DD-PBE0 on HSE06 geometries gives a defect pair of magnesium on the silicon site and oxygen on the carbon site (Mg(Si)–O(C)) in 4H-SiC in P6₃mc (4H polytype, charge +1, spin 1/2, on the hexagonal site of C and the quasi-cubic site of Si, about C1 symmetry, nucleus: Si with 4 C at 1.85 to 1.89 Å, 1.85 Å from the atom with the most spin, the higher in isotropic coupling's size of 2 such) (remark: the isotropic part lacks core polarization) a ²⁹Si a_iso of 24.6 MHz and an anisotropic HF interaction constant b for ²⁹Si (defined by A∥ = a + 2b) of -0.82 MHz.